DFT-r2SCAN gives MgHf6Zr (Amm2, No. 38) an interband contribution to ε2 at 0.5 eV of 86, an interband contribution to ε2 at 0.75 eV of 58, an interband contribution to ε2 at 1 eV of 45, an interband contribution to ε2 at 1.25 eV of 35, an interband contribution to ε2 at 1.5 eV of 26 and an interband contribution to ε2 at 2 eV of 20.